{"compound": "(112̄0)-oriented zinc silicon nitride surface", "space_group": "R3m", "system": "6.2 Å slab", "method": "PBE0@PBE", "theoretical E_gap [eV]": 3.44}